Calculated properties

formula & system & theory & remark & result \\
\hline
isolated Ir adatom at the A step of stepped Ag(111) (square microfacet) & - & r2SCAN+rVV10 & the adatom is metastable, as it's lower once it enters or rearranges the surface & energy at the step's foot relative to the terrace -1.151 eV \\
adsorbed SiHCl$_{2}$ on tetragonal WSi$_{2}$(112) (Si termination, 12.9 O/nm² preadsorbed) & 1.24 nm² surface supercell & RPBE//rev-vdW-DF2 & the same calculation in rev-vdW-DF2 missed its lab check on clean surfaces; the surface itself rearranges; may include a further rebuilding of the surface & formation energy (against HCl(g), SiH4(g) and H2(g)) -0.90 eV \\